Calculated properties

transition-state theory on optB88-vdW//r2SCAN+rVV10 gives the reaction [C6H6N]* + Ru(EtCp)2 → EtCp* + [C6H6N]Ru(EtCp) (Ru(EtCp)2 = bis(ethylcyclopentadienyl)ruthenium) at a full inhibitor layer of aniline (bound by aniline → C6H6N* + ½ H2; 5.4 per nm²), less one molecule per cell, on clean (111) facet of Cu (surface cell area 1.48 nm², p = 10 Pa) (remark: not checked against measurements; a higher saddle may lie on the way; a surface atom is drawn up, over an unknown barrier; an inhibitor lifts off the surface, over an unknown barrier; from a constrained structure, not a true saddle; the products lie above the transition state; with estimated vibrations) a log10 of the net turnover frequency in s⁻¹ at 150 °C, neglecting competing reactions of -39.5, a log10 of the net turnover frequency in s⁻¹ at 250 °C, neglecting competing reactions of -31.4 and a log10 of the net turnover frequency in s⁻¹ at 350 °C, neglecting competing reactions of -25.9. transition-state theory on optB88-vdW//r2SCAN+rVV10 predicts that the reaction [C4H9S]* + Hf(MeCp)2Me2 → Me* + [C4H9S]Hf(MeCp)2Me (Hf(MeCp)2Me2 = dimethylbis(methylcyclopentadienyl)hafnium) at a full inhibitor layer of butanethiol (bound by BuSH → C4H9S* + ½ H2; 6.1 per nm²), less one molecule per cell, on bare W(110) (1.48 nm² cell, gas at 10 Pa) (remark: not checked against measurements; from a constrained structure, not a true saddle; the final products' energy is unknown; the reference layer relaxed to a lower form; with estimated vibrations) has a log10 of the net turnover frequency in s⁻¹ at 150 °C, neglecting competing reactions of -61.0, a log10 of the net turnover frequency in s⁻¹ at 250 °C, neglecting competing reactions of -49.9 and a log10 of the net turnover frequency in s⁻¹ at 350 °C, neglecting competing reactions of -42.4. transition-state theory on rev-vdW-DF2//r2SCAN+rVV10 gives the reaction C11H19O2* + H2O → Hthd + OH* at a full inhibitor layer of 2,2,6,6-tetramethyl-3,5-heptanedione (enol) (bound by Hthd → C11H19O2* + ½ H2; 1.9 per nm²) on clean (0001) facet of Ru (surface cell area 1.57 nm², p = 10 Pa) (remark: r2SCAN+rVV10 missed its lab check on layers' densities and losses; the loss may only thin the layer; the reference surface relaxed to a lower form) a log10 of the net turnover frequency in s⁻¹ at 150 °C, neglecting competing reactions of 3.5, a log10 of the net turnover frequency in s⁻¹ at 250 °C, neglecting competing reactions of 4.6, a log10 of the net turnover frequency in s⁻¹ at 350 °C, neglecting competing reactions of 4.6 and a log10 of the net turnover frequency in s⁻¹ at 450 °C, neglecting competing reactions of 4.5. transition-state theory on optB88-vdW//r2SCAN+rVV10 gives the reaction Mo(CO)6 → Mo(CO)5* + CO* at a full inhibitor layer of iodoethane (bound by EtI → C2H5* + I*; 1.7 per nm²) on bare TiN(100) slab (surface cell area 1.78 nm², p = 10 Pa) (remark: not checked against measurements; its electronic state is in doubt; the inhibitors move aside, over an unknown barrier; the product can fall back, so it assumes a further step that takes 1 s; with estimated vibrations) a log10 of the net turnover frequency in s⁻¹ at 150 °C, neglecting competing reactions of -3.3, a log10 of the net turnover frequency in s⁻¹ at 250 °C, neglecting competing reactions of -4.7 and a log10 of the net turnover frequency in s⁻¹ at 350 °C, neglecting competing reactions of -6.4.